| formula | space group | system | method | remark | strain along the (001) plane normal [%] |
|---|---|---|---|---|---|
| YBaCuFeO5 | P4mm | -1.5% biaxial strain in the (001) plane | PBE | doubtful | 2.037 |